First-principles data

Q: What does DFT (r2SCAN) give for RhPt3 (space group Cmmm)?
A: The average Bader volume of Rh is 13.7 Å³ and the average Bader volume of Pt is 15.4 Å³.

Q: What does DFT (r2SCAN) give for tetragonal PdO (space group P42/mmc)?
A: The average Bader volume of Pd is 15.3 Å³ and the average Bader volume of O is 9.7 Å³.

Q: What does DFT (r2SCAN) give for cubic niobium antimonide NbSb (space group No. 198)?
A: The average Bader volume of Nb is 16.5 Å³ and the average Bader volume of Sb is 23.7 Å³.

Task: estimate the r2SCAN+U+rVV10 result for monoclinic cesium manganese titanium bromide CsMnTiBr₆ (space group No. 5).
Answer: average Bader volume of Cs 39.5 Å³, average Bader volume of Mn 12.2 Å³, average Bader volume of Ti 10.4 Å³ and average Bader volume of Br 38.1 Å³

Task: estimate the r2SCAN+rVV10 result for orthorhombic potassium lithium protactinium telluride KLiPaTe₃ (space group No. 63).
Answer: average Bader volume of K 22.8 Å³, average Bader volume of Li 3.8 Å³, average Bader volume of Pa 23.5 Å³ and average Bader volume of Te 49.8 Å³

Task: estimate the r2SCAN+rVV10 result for MoO3 (space group Pc).
Answer: average Bader volume of Mo 8.9 Å³ and average Bader volume of O 14.2 Å³

Task: estimate the DFT (r2SCAN) result for tetragonal calcium iridium silicide CaIr₂Si (space group No. 141).
Answer: average Bader volume of Ca 12.6 Å³, average Bader volume of Ir 24.8 Å³ and average Bader volume of Si 10.0 Å³

Task: estimate the DFT (r2SCAN) result for Hf2Cu2Ga3 (space group C2/m).
Answer: average Bader volume of Hf 15.4 Å³, average Bader volume of Cu 14.4 Å³ and average Bader volume of Ga 16.9 Å³

Task: estimate the r2SCAN+rVV10 result for Cs4Rb2BiSb (space group P-6m2).
Answer: average Bader volume of Cs 46.2 Å³, average Bader volume of Rb 35.2 Å³, average Bader volume of Bi 77.4 Å³ and average Bader volume of Sb 75.2 Å³

Task: estimate the DFT (r2SCAN) result for orthorhombic ScFe₆Ga₆ intermetallic (space group No. 71).
Answer: average Bader volume of Sc 11.2 Å³, average Bader volume of Fe 12.6 Å³ and average Bader volume of Ga 15.5 Å³

Task: estimate the DFT (r2SCAN) result for orthorhombic NaClF₅ (space group No. 63).
Answer: average Bader volume of Na 9.2 Å³, average Bader volume of Cl 9.6 Å³ and average Bader volume of F 16.2 Å³

Task: estimate the DFT (r2SCAN) result for tetragonal Ti₂PtZn intermetallic (space group No. 139).
Answer: average Bader volume of Ti 10.8 Å³, average Bader volume of Pt 24.4 Å³ and average Bader volume of Zn 15.4 Å³

Task: estimate the r2SCAN+rVV10 result for monoclinic RbKSiSe₃ (space group No. 12).
Answer: average Bader volume of Rb 29.5 Å³, average Bader volume of K 22.2 Å³, average Bader volume of Si 8.6 Å³ and average Bader volume of Se 42.5 Å³

Task: estimate the DFT (r2SCAN) result for tetragonal Sr₃SiO₅ (space group No. 140).
Answer: average Bader volume of Sr 16.2 Å³, average Bader volume of Si 2.8 Å³ and average Bader volume of O 15.2 Å³

Task: estimate the DFT (r2SCAN) result for Cs3CaV2O8 (space group C2/m).
Answer: average Bader volume of Cs 34.1 Å³, average Bader volume of Ca 12.1 Å³, average Bader volume of V 7.4 Å³ and average Bader volume of O 17.9 Å³

Task: estimate the DFT (r2SCAN) result for orthorhombic ZrVW intermetallic (space group No. 74).
Answer: average Bader volume of Zr 15.1 Å³, average Bader volume of V 14.0 Å³ and average Bader volume of W 23.4 Å³